Calculated properties

crystal & symmetry & system & functional & remark & surface energy [J/m2] \\
\hline
Al₂CuSi₂As₅ & #1 & (1-30) slab & r²SCAN & may be polar & 0.83 \\
ReBr₃ & #166 & (12-32) slab & r²SCAN & - & 0.03 \\